Calculated properties

## In₄Te₂SeS in P3m1
PBE+D3(BJ) results
average volume per atom: 31.2 Å^3/atom

## AgCu2Al in Fm-3m
GGA-PBEsol results
average volume per atom: 13.5 Å^3/atom